monoclinic Sr₂CaPt₇Si₂ (space group C2/m, no. 12), neutral strontium vacancy (V_Sr), cell size N_atoms = 36 by HSEsol -> density of states within about 0.4 eV of the Fermi energy 0.271 states/eV per atom
MgCuIn4 (space group I4/mcm) by r2SCAN+SOC -> density of states within about 0.4 eV of the Fermi energy 0.278 states/eV per atom
Eu2IrPt3 (space group R-3m) by PBEsol -> density of states within about 0.4 eV of the Fermi energy 2.652 states/eV per atom, spin polarisation in the vicinity of the Fermi level 80.38 %, maximum local spin moment 6.487 μ_B, energy relative to the composition-weighted average of EuPt₂ and EuIr₂ in their Fd3̄m forms 10.88 meV per atom
cubic chromium nitride, aluminum-for-chromium substitution (Al_Cr), x_Al = 6.25% by PBEsol (remark: not the ground state) -> density of states within about 0.4 eV of the Fermi energy 0.929 states/eV per atom, spin polarisation in the vicinity of the Fermi level 49.99 %, net spin magnetisation per cell 28.6 μ_B, maximum local spin moment 1.783 μ_B
monoclinic Zr₇TaC₄N₄ (space group Pm, no. 6) by r2SCAN+SOC -> density of states within about 0.4 eV of the Fermi energy 0.291 states/eV per atom
YRh2NiB (space group P2/m), Ga substituting for B, 1 in 6 by HSE12 -> density of states within about 0.4 eV of the Fermi energy 0.072 states/eV per atom
SnSb3 (space group R-3m), Pb substituting for Sb, 1 in 24 by r2SCAN+SOC -> density of states within about 0.4 eV of the Fermi energy 0.346 states/eV per atom
tetragonal VRh₂Ga (space group P4/mmm, no. 123), ruthenium-for-rhodium substitution (Ru_Rh), 1 in every 16 substituted by r2SCAN+SOC (remark: doubtful: the cells may differ in a second way, such as a distortion that only some of them made, so their differences needn't come from the stated change) -> density of states within about 0.4 eV of the Fermi energy 0.621 states/eV per atom
triclinic V₈GaC₄ (space group P1̄, no. 2), neutral carbon vacancy (Vac_C) (site 2 of 2), cell size N_atoms = 26 by r2SCAN+D3(BJ)-ATM -> density of states within about 0.4 eV of the Fermi energy 0.736 states/eV per atom
Ca2Pt4AgGa3 (space group P-4m2), neutral Pt vacancy (site 1 of 3), 30-atom cell by HSE06 -> density of states within about 0.4 eV of the Fermi energy 0.319 states/eV per atom
orthorhombic ordered Ge₂.₅Si₄.₅C (space group Pmm2, no. 25), arsenic-for-germanium substitution (As_Ge) (next to 1 C), 1 in every 20 substituted by PBEsol -> density of states within about 0.4 eV of the Fermi energy 0.101 states/eV per atom
rhombohedral Ba₂Mg₃Al (space group R3̄m, no. 166), neutral barium-on-magnesium antisite (Ba_Mg), cell size N_atoms = 24 by LAK -> density of states within about 0.4 eV of the Fermi energy 0.715 states/eV per atom